Simulation summary

## the gas-phase reaction SnMe3 → SnMe2 + Me
CCSD(T)//PBE0-D3(BJ) results
bond dissociation enthalpy at 298 K: 159.8 kJ mol⁻¹

## 4H-SiC, N_i-F_C pair, 4H polytype, charge +1, spin 1/2, on the hexagonal site of C, about Cs symmetry, nucleus: N with 3 Si at 1.78 to 1.86 Å and 1 F at 1.96 Å, part of the defect and with the most spin
hybrid DFT (HSE06) results
remark: a lower, rearranged state exists
¹⁴N isotropic hyperfine coupling constant: 35.5 MHz
¹⁴N anisotropic hyperfine constant b (A∥ = a + 2b): 37.7 MHz
¹⁴N nuclear quadrupole coupling constant: 2.61 MHz
electric field gradient asymmetry parameter: 0.09
site spin magnetisation (Voronoi-cell integration): 0.704 electrons
l = 0 projected spin population in the atom's PAW sphere: 0.022 electrons

## CoSi2 (Fm-3m), Ni migration by the vacancy mechanism, on Co's site, paired with a vacancy of Co
DFT (r2SCAN) results
remark: this method missed its lab check; an upper bound
extrinsic diffusion activation energy (fixed vacancy concentration): 2.67 eV

## amorphous ternary oxide containing gallium and zinc in a mole ratio of 5 to 1, O atom (bonded to 2 Ga and 1 Zn; 3.37 Å from the defect) at interstitial H (charge -1; as a hydroxyl; nearest metals Ga at 2.6 Å, Zn at 2.7 Å, Ga at 3.1 Å, Ga at 3.2 Å and Ga at 3.3 Å)
DFT (r2SCAN) results
remark: not checked against measurements; a learned potential made the glass; metals trap two of the electrons, and in HSE06 such forms are almost never as stable as charge +1; includes a lasting rearrangement of the glass; without the cell's charged background, about 0.2 eV higher per unit of positive charge; with the core hole its sign may differ
O 1s BE shift (initial state only) vs. mean O BE of the defect-free film: 0.02 eV
initial-state chemical shift of the O 1s XPS binding energy from the same atom's defect-free value: -0.15 eV

## amorphous indium gallium zinc oxide with an atomic ratio of In:Ga:Zn = 3:1:1, H atom (neighbours In at 1.84 Å (which has 5 O), In at 1.96 Å (4 O); nearest O at 2.79 and 2.80 Å) at an O vacancy holding one H (charge 0; as H on metal; the missing O was bonded to 3 In; nearest metals In at 2.0 Å, In at 2.1 Å, In at 2.1 Å, Ga at 3.5 Å and In at 3.8 Å)
HSE06 on r2SCAN geometries results
remark: a learned potential made the glass; it may ionize in a larger cell; this form is never the stable one in HSE06
site-projected s spin magnetisation (PAW sphere): 0.024 electrons

## polar orthorhombic (Pca21) ZrO2 with Dy on 12.5% of the cation sites and compensating vacancies on 3.12% of the O sites, stress-free, one quasi-random Zr28Dy4O62 cell
r2SCAN+rVV10 results
remark: not checked against measurements; a more distorted form of the stress-free polar phase is lower
one third of the trace of the optical dielectric tensor: 4.87

## amorphous In-Ga-Zn oxide (In:Ga:Zn = 5:1:3), O atom (bonded to 2 In and 1 Ga; to 2 In, 1 Ga and 1 Zn without the defect; 2.41 Å from the defect) at interstitial H (charge -1; as H on metal; nearest metals In at 1.8 Å, Zn at 1.9 Å, In at 2.3 Å, Ga at 2.5 Å and Zn at 3.4 Å)
DFT (r2SCAN) results
remark: not checked against measurements; a learned potential made the glass; usually not the lowest form at this charge; without the cell's charged background, about 0.2 eV higher per unit of positive charge; with the core hole its sign may differ
O 1s BE shift (initial state only) vs. mean O BE of the defect-free film: -0.14 eV
initial-state chemical shift of the O 1s XPS binding energy from the same atom's defect-free value: -0.32 eV

## o-HfO2 (#29), O_i, charge +1, spin 1/2, about C1 symmetry, nucleus: O with 4 Hf at 2.13 to 2.30 Å, 2.54 Å from the atom with the most spin
r2SCAN on HSE06 geometries results
remark: this charge is never the stable one; the electron may be partly the host's own
¹⁷O quadrupolar coupling constant CQ: -1.24 MHz
site spin magnetisation (Voronoi-cell integration): 0.018 electrons

## amorphous ternary oxide containing indium and zinc in a mole ratio of 1 to 1, In atom (with a share of the trapped electrons; neighbours O at 2.18, 2.23, 2.25 and 2.60 Å; nearest metal In at 3.07 Å; 1.58 Å from the defect) at an O vacancy holding one H (charge -1; as H on metal; the missing O was bonded to 2 In and 1 Zn; nearest metals In at 1.6 Å, In at 1.8 Å, Zn at 2.3 Å, In at 3.2 Å and In at 3.3 Å)
HSE06 ΔSCF on r2SCAN geometries results
remark: not checked against measurements; a learned potential made the glass; the structure isn't a minimum in HSE06; it may ionize in a larger cell; metals trap two of the electrons, and in HSE06 such forms are almost never as stable as charge +1; without the cell's charged background, about 0.2 eV higher per unit of positive charge
core-electron binding energy shift ΔCEBE of In 3d from the In mean in the defect-free film: -0.29 eV

## cation–anion codoped Pca2₁ ZrO2 (La on 6.25% of cation sites, F on 3.12% of anion sites), unstressed, one Zr30La2O62F2 special quasi-random structure, single-domain, long axis labelled 1, positive 3 along the polarization relative to the fluorite parent phase
hybrid DFT (HSE06) results
remark: not checked against measurements
elastic stiffness constant C44: 82 GPa
elastic stiffness constant C55: 68 GPa
elastic stiffness constant C66: 105 GPa

## solid Sn(C17H31N2)Cl (C17H31N2 has SMILES CCCCC(=NC1CCCCC1)[N-]C1CCCCC1), molecular crystal, space group Cmc21, 2 formula units per primitive cell
r2SCAN+rVV10//rev-vdW-DF2 results
remark: the same calculation in rev-vdW-DF2 missed its lab check on differences between like compounds
static-lattice sublimation energy: 145.1 kJ mol⁻¹
ΔH_sub(298 K) estimated as ΔE_static − 2RT: 140.1 kJ mol⁻¹

## short-circuited Ru(0001)/Pca2_1-Hf0.5Zr0.5O2(111)/Ru(0001) heterostructure, 6-cation-layer ordered-alloy film, hcp Ru coherently strained to it, single domain, abrupt interfaces, cubic fluorite as the polarization reference, 1/4 O added at the top contact per cation of the outermost layer, polarized downward
TASK on r2SCAN+rVV10 geometries results
remark: not checked against measurements
change in the top electron barrier on going from the stoichiometric to the off-stoichiometric interface: 0.07 eV

## reaction Ti(CH3CH(CH2)CH3)I3* + H* → TiI3* + CH3CH(CH3)CH3* on Al-terminated γ-TiAl(110)
rev-vdW-DF2 results
remark: this method puts whole depositions too far uphill
ΔE of reaction with adsorbates at infinite separation: -0.18 eV

## gas-phase oxidative addition Ir(C2H4)Cp + SiH2Cl2 → Ir(SiH2Cl)(C2H4)CpCl
ωB97M-V//ωB97X-D3(BJ) results
remark: this method missed its lab check on transition metals' reaction enthalpies
enthalpy of reaction at 298 K: -179.0 kJ mol⁻¹
Gibbs free energy change for the reaction at 100 °C and 1 bar: -110.5 kJ mol⁻¹
Gibbs free energy change for the reaction at 200 °C and 1 bar: -91.7 kJ mol⁻¹
Gibbs free energy change for the reaction at 300 °C and 1 bar: -73.0 kJ mol⁻¹
Gibbs free energy change for the reaction at 400 °C and 1 bar: -54.4 kJ mol⁻¹

## β-Si3N4 (#176), As_i, best-case growth conditions for incorporation, μ_As = 0 eV with the elemental standard state as zero
r2SCAN with HSE06 band edges results
remark: a lower state may be missing; not checked against measurements
formation energy (charge +2, Fermi level at VBM): 1.64 eV
formation energy (charge +1, Fermi level at VBM): 3.44 eV
formation energy (charge 0, Fermi level at VBM): 6.31 eV
formation energy (charge -1, Fermi level at VBM): 9.66 eV
formation energy (charge -2, Fermi level at VBM): 14.15 eV
formation energy (charge -3, Fermi level at VBM): 18.51 eV

## amorphous SiO2 surface with an OH density of 4.1 nm⁻², reaction O-[C3H9Si]* + Mo(NMe2)4 → O-Mo(NMe2)3* + [C3H9Si]NMe2 (Mo(NMe2)4 = tetrakis(dimethylamido)molybdenum) at a full inhibitor layer of (dimethylamino)trimethylsilane (bound by SiMe3(NMe2) + H* → SiC3H9* + C2H7N; 2.8 per nm²), slab cell with a surface area of 1.45 nm²
r2SCAN+rVV10 results
remark: one patch of a glass that a learned potential made; the slab has a lower form
reacting Si···N separation at the transition state: 1.90 Å
reacting Mo···O separation at the transition state: 2.40 Å
reacting Si···O separation at the transition state: 2.34 Å
reacting Mo···N separation at the transition state: 2.20 Å

## hydroxylated α-Al2O3(0001), with 15.3 bridging OH per nm², band of the scissor of SiH2 bonded to Cl and O (mixed with the wag of SiH2 bonded to Cl and O; one mode per cell) at the reacting site after the step O-H* + SiH2Cl2 → O-SiH2Cl* + HCl, 1.4 nm² cell
rev-vdW-DF2 results
remark: such values missed their lab check in r2SCAN+rVV10; the product may have lower forms
harmonic frequency: 990 cm-1

## the gas-phase dissociative electron attachment e⁻ + MoCpMe(CO)3 → MoCp(CO)3⁻ + CH3
PBE0-D3(BJ)//ωB97X-D3(BJ) results
remark: not checked against measurements
thermochemical reaction threshold ΔE(0 K): -0.63 eV

## Ti (#194), Mo dissolved
DFT (r2SCAN) results
remark: this method missed its lab check on differences between solutes; this route is in doubt
equilibrium activation energy for diffusion by the vacancy mechanism, relative to its most stable site: 2.58 eV

## elementary step Ru(CH2CHCH)* + * → Ru* + CH2CHCH* on Ru(0001)
harmonic transition-state theory on RPBE//rev-vdW-DF2 results
log10 of the forward rate constant in s⁻¹ at 200 °C: 8.6
log10 of the forward rate constant in s⁻¹ at 300 °C: 9.4
log10 of the forward rate constant in s⁻¹ at 400 °C: 9.9
log10 of the reverse rate constant in s⁻¹ at 300 °C, per site at unit coverages: 9.4

## homogeneous gas-phase protolytic reaction between Zn(CH3)2 and HCOOH producing Zn(HCOO)(CH3) and CH4
transition-state theory with Eckart tunneling on r2SCAN-D4//ωB97X-D3(BJ) results
remark: the same calculation in ωB97M-V missed its lab check on rates
log10(k∞/cm³ molecule⁻¹ s⁻¹) at 100 °C: -12.7
log10(k∞/cm³ molecule⁻¹ s⁻¹) at 200 °C: -12.9
log10(k∞/cm³ molecule⁻¹ s⁻¹) at 300 °C: -13.1
log10(k∞/cm³ molecule⁻¹ s⁻¹) at 400 °C: -13.2

## trisilylamine adsorbed on Si(111), with one CH3 on each top Si atom, adsorbed without dissociation, 0.87/nm²
r2SCAN+rVV10 results
d_min(H_ads···H_surf), nonbonded: 2.43 Å

## SiO2 on Si(111), Si dangling bond (backed by three Si, a centre of the Pb family) near the interface, depth 1.1 Å in Si at interface 1, EF at the Si valence-band maximum, relative to isolated H2 molecules
DFT (r2SCAN) results
remark: one site in one model; not checked against measurements
ΔEf (q = +1) from the H-terminated site: 1.13 eV
ΔEf (q = 0) from the H-terminated site: 1.04 eV
ΔEf (q = -1) from the H-terminated site: 1.87 eV

## (110) face of bare molybdenum, ordered monolayer of the amine C12H27N (R-NH2 → RNH2*, R = dodecyl), coverage 4.09 molecules nm⁻², 2 per surface cell
r2SCAN+rVV10 on rev-vdW-DF2 geometries results
remark: this kind of calculation missed its lab check; such changes were mostly too negative
WF shift vs. uncoated substrate: -2.56 eV

## O-decorated interface (14.7 O/nm²) between the Al and Al2 terminations of θ-CuAl2(110), stacking from bottom to top, close-packed rows parallel
PBEsol + Landauer transport results
remark: the same calculation in r2SCAN missed its lab check on sharp joins of pure metals; an idealized interface; may not be converged; a lower structure may exist
area-normalized resistance: 12.4 fΩ m²
1 − T̄ (T̄ = mean electron transmission probability): 92.0 %
Landauer–Büttiker conductance per unit area: 0.07394 ×10¹⁵ S/m²

## 4-atom rhodium cluster on the bare (001) face of β-Mo2N, energetically best arrangement flat on the substrate
DFT (PBEsol) results
r_min(Rh-Rh) within the cluster: 2.67 Å
shortest adsorbate–N(surface) distance: 1.89 Å
total Bader charge of the cluster: -1.86 e
net Hirshfeld spin moment of the cluster: 0.0 μ_B
binding energy of the cluster to the surface, relative to the free cluster in the same frozen geometry (positive if bound): 17.11 eV

## pseudomorphic Ir overlayer on Au(100)
r2SCAN+rVV10 results
film strain from lattice mismatch, own FCC (100) reference (+ = tensile, − = compressive): 7.0 %
biaxial misfit strain relative to bcc (100) at equal atomic volume (tensile positive): -4.7 %

## amorphous InGaZnO4 of low density (4.75 g/cm³), O atom (neighbours In at 2.09 Å (which has 4 O), In at 2.13 Å (4 O), Zn at 2.15 Å (4 O), Zn at 2.16 Å (4 O); 2.55 Å from the defect) at an O vacancy (charge +1; the missing O was bonded to 2 In and 1 Ga; nearest metals Ga at 1.7 Å, In at 2.0 Å, In at 2.3 Å, Ga at 3.3 Å and Zn at 3.8 Å)
DFT (r2SCAN) results
remark: a learned potential made the glass; this form is never the stable one in HSE06
site-projected s spin magnetisation (PAW sphere): 0.005 electrons
p-orbital spin population in the atom's PAW sphere: 0.059 electrons

## amorphous GeO2 network, reaction Ge-O + HF → Ge-F + H-O of one molecule with one Ge-O bond, attack on the Ge of an GeO4 unit at one 1.76 Å bond chosen for a low saddle point, leaving O shared by 2 Ge with a bridging angle of 110°
PBE0-D3(BJ) on r2SCAN+rVV10 geometries results
remark: the same calculation in r2SCAN+rVV10 missed its lab check on reaction energies; a learned potential made the glass; the attacked bond doesn't fully break
overall reaction energy from the free gas molecule and guest-free glass to the product (negative if downhill): -0.42 eV

## the reaction SiC* → C* + Si* on Al/Ni-terminated NiAl(110)
RPBE//rev-vdW-DF2 results
remark: not checked against measurements
ΔE of reaction with adsorbates at infinite separation: 0.02 eV

## the gas-phase reaction Cu(nacnac) → Cu + nacnac, nacnac: N,N'-dimethyl-2,4-pentanediiminato
PBE0-D3(BJ) results
reactant Cu-N distance to the leaving group: 1.844 Å
overall Wiberg-Mayer bond order between the leaving ligand and the rest of the complex: 0.78
Q_Bader(L), L = leaving ligand, reactant geometry: -0.56 e
electronic bond dissociation energy without fragment relaxation: 388 kJ mol⁻¹

## polar orthorhombic (Pca21) ZrO2 with Al on 6.25% of the cation sites and compensating vacancies on 1.56% of the O sites, clamped to the polar phase's (001) plane at +2% biaxial strain, in its own lowest orientation, one quasi-random Zr30Al2O63 cell
DFT (LDA) results
remark: not checked against measurements
calculated bandgap energy (counting any defect levels): 3.5 eV